bcc nickel
functional: DFT (PBEsol)
net moment: 0.52 μB/atom
observed: Ni (bcc, Im-3m): saturation moment per atom = 0.52 μB (film, grown on GaAs(100), thickness up to 3.5 nm)